First-principles data

## TaMo2O6 (P42nm)
Meep, on r2SCAN+U with the gap of HSE06 results
polarization extinction ratio (PER) of the wire grid at 365 nm: 5.5 dB
WGP transmission T (λ = 365 nm): 86 %